First-principles data

With HSE06+D3(BJ), we obtain for triclinic CuAgN2C2O2 (P-1) (remark: doubtful: it includes the strain energy of another functional's geometry) a mixing energy relative to AgNCO and CuNCO in the Cmcm structure of -7.246 meV per atom.